First-principles data

r2SCAN run on Ba2BiPuO6 (C2/m) finished: valence-band hole effective mass at an angle of 2° to c = 7.1 m₀, hole effective mass along the b axis = 12 m₀, hole mass 2° off the bc-plane normal = 17 m₀
r2SCAN run on tetragonal MgNiZn2 (I4/mmm, No. 139) finished: ρ × λ (worst axis) = 17.2 ×10⁻¹⁶ Ω m²